Computed values

## SiC (F-43m), substitutional P on the C site at the Si core of the Lomer edge dislocation, Burgers vector 1/2⟨110⟩, line along ⟨110⟩, glide plane (001), core structure: 5/7 ring, one defect per 12.3 Å of line
r2SCAN results
remark: this method missed its lab check in Si; the crystal between the cell's cores is strongly sheared
defect–dislocation interaction energy at defect charge q = +1, with attraction counted as positive: 3.19 eV